Simulation summary

| Compound | Symmetry | Case | Method | Result |
|---|---|---|---|---|
| Ba2RhIr3Sn4 | P-4m2 | neutral Ba vacancy, 30-atom cell | DFT (r2SCAN) | density of states within about 0.4 eV of the Fermi energy 0.565 states/eV per atom |
| cubic Cu2Ti3O | P4_132, #213 | (001) face, 10.0 Å thin film | DFT (r2SCAN) | specific surface energy 2.2 J/m^2 |